First-principles data

crystal & symmetry & functional & plasma frequency [eV] & rms Fermi velocity [×10⁵ m/s] & resistivity times mean free path [×10⁻¹⁶ Ω m²] & lowest plasma frequency [eV] & highest plasma frequency [eV] & resistivity times mean free path along best axis [×10⁻¹⁶ Ω m²] \\
\hline
Y6AlTe2 & #189 & r²SCAN+rVV10 & 1.84 & 2.29 & 39.4 & 1.33 & 2.57 & 22.9 \\
Sr3Tl2Pb & #65 & DFT (r2SCAN) & 4.50 & 7.03 & 18.3 & 3.93 & 5.27 & 15.2 \\
PrPtSn & #189 & DFT (r2SCAN) & 2.45 & 4.33 & 36.5 & 1.97 & 3.20 & 21.5 \\
Au6Zn2In & #12 & DFT (r2SCAN) & 7.00 & 10.9 & 11.5 & 6.24 & 7.51 & 10.4 \\